{"compound": "lautite (CuAsS)", "space_group": "Pnma", "method": "rSCAN", "D(E) averaged from about 0.4 eV below to about 0.4 eV above EF [states/eV per atom]": 0.077}
{"compound": "BaSrTi2O6", "space_group": "P4mm", "system": "Na substituting for Sr, 1 in 4", "method": "DFT-PBE", "remark": "doubtful: the moment doesn't fit the electron count, so bands are partly filled on this k-mesh", "total spin moment ms of the cell [Bohr magnetons]": 0.556, "maximum atom-resolved spin moment [Bohr magnetons]": 0.046}
{"compound": "tetragonal CaMgHf2P4", "space_group": "P4/mmm", "system": "In dopant on a Mg site (In(Mg)), 1 in 8", "method": "DFT-r2SCAN", "remark": "doubtful", "substitutional energy [eV]": 1.08}
{"compound": "hexagonal NbMoTe4", "space_group": "P-6m2", "system": "neutral Mo self-interstitial (Mo(i)), 24-atom cell", "method": "rVV10", "maximum host-atom displacement [Å]": 0.419}
{"compound": "monoclinic Sn4Bi2Se7", "space_group": "C2/m", "system": "Sb dopant on a Sn site (Sb(Sn)) (site 2 of 2), 25% Sb", "method": "DFT-r2SCAN", "remark": "doubtful", "D(E) averaged from about 0.4 eV below to about 0.4 eV above EF [states/eV per atom]": 0.233}
{"compound": "rhombohedral ordered Ga0.25Al0.75As", "space_group": "R3m", "system": "(11-20) surface, 8.0 Å film", "method": "MACE-MPA-0 (machine-learned potential)", "surface formation energy [J/m²]": 0.63}
{"compound": "NiZnAs2Te2", "space_group": "Pmn21", "system": "(100) surface, 6.5 Å film", "method": "PET-OMat-S (machine-learned potential)", "surface formation energy [J/m²]": 0.27}
{"compound": "trigonal TiTa2", "space_group": "P-3m1", "system": "(0001) surface, 5.7 Å film", "method": "DFT-PBEsol", "D(E) averaged from about 0.2 eV below to about 0.2 eV above EF [states/eV per atom]": 1.369}